First-principles data

## CaTiIr2Ge [I-4m2]
HSE06 results
bulk modulus: 146 GPa

## Nb2PtAu [I4/mmm]
PET-OMat-S (machine-learned potential) results
average volume per atom: 17 Å3/atom